Simulation summary

r2SCAN gives NiAl in Pm-3m (in tension along [221], other stresses relaxed) (remark: past the first instability in r2SCAN) a smallest Christoffel matrix eigenvalue ρv² over all directions at 10% tensile strain of 7.6 GPa, a smallest Christoffel matrix eigenvalue ρv² over all directions at 12.5% tensile strain of 4.4 GPa, a smallest Christoffel matrix eigenvalue ρv² over all directions at 15% tensile strain of -0.7 GPa and a smallest Christoffel matrix eigenvalue ρv² over all directions at 17.5% tensile strain of -6.8 GPa. r2SCAN gives Al3 Ta1 in I4/mmm (D022 structure, [100] tensile loading, all other stress components relaxed to zero) (remark: past the first instability in r2SCAN) a smallest Christoffel matrix eigenvalue ρv² over all directions at 13.8% tensile strain of 18.9 GPa. r2SCAN gives C1 Hf1 in Fm$\bar{3}$m (under (001)[110] shear, all other stress components relaxed) a ρv² of the slowest elastic wave under 24.5% shear strain of 11.6 GPa. r2SCAN gives BAs in F-43m (in biaxial tension in (100), equal strains in the plane, free along its normal) a minimum acoustic tensor eigenvalue ρv² under 20% biaxial strain of 18.1 GPa. PBEsol predicts that Al1 Ni3 in Pm$\bar{3}$m (ordered fcc (L1_2), tensile axis ∥ [100], σ$_{ij}$ = 0 except for the axial component) has a smallest Christoffel matrix eigenvalue ρv² over all directions at 7.5% tensile strain of 15.0 GPa and a smallest Christoffel matrix eigenvalue ρv² over all directions at 10% tensile strain of 5.3 GPa. r2SCAN predicts that Co1 Si2 in Fm$\bar{3}$m (fluorite structure, (111)[1$\bar{1}$0] shear, other stress components relaxed) has a ρv² of the slowest elastic wave under 7% shear strain of 37.2 GPa and a ρv² of the slowest elastic wave under 10.5% shear strain of 24.6 GPa. r2SCAN gives Si2 Ti1 in P6$_2$22 (C40 phase, under uniaxial tensile stress along [0001]) a smallest Christoffel matrix eigenvalue ρv² over all directions at 10% tensile strain of 65.0 GPa.